crystal, symmetry, system, method, result
tetragonal CdNa₂SiSe₄, I-42m, -, r2SCAN, reciprocal of the direction-averaged inverse hole effective mass 0.917 m_0
layered perovskite distrontium ruthenate, I4/mmm, -, HSE06, D(E) averaged from about 0.2 eV below to about 0.2 eV above EF 0.392 states/eV per atom
rhombohedral AcNa₂KI₆, R3, -, AK13, theoretical widest band gap in the vicinity of the Fermi level 5.294 eV; theoretical E_gap (HOMO-LUMO) 5.294 eV
monoclinic Ag₄SiSe₄, Cm, "Co at the Ag position (site 2 of 3), site fraction 1/16", HSE06, theoretical widest band gap in the vicinity of the Fermi level 0.803 eV; theoretical E_gap (HOMO-LUMO) 0.803 eV; net magnetic moment of the simulation cell (spin only) 2 μB; maximum site-projected spin moment 1.842 μB